Calculated properties

Formula & Symmetry & Case & Method & Remark & Result \\
\hline
K1 Na1 O4 Zn3 & Cm & (001) in-plane biaxial strain of +1.5% & r2SCAN & doubtful & hole mass (harmonic mean over directions) 1.321 m_e \\
K2 Pt4 S5 Se1 & Cm & constrained to the Rb$_2$Pt$_4$SeS$_5$ lattice & r2SCAN & - & calculated smallest direct gap 1.423 eV \\
Al9 Co1 Mo1 Ru1 & R3 & - & PBEsol & - & volume 14.4 Å³/atom \\
Ag1 La1 O1 & P4/nmm & - & LDA & - & calculated band gap 0.00 eV \\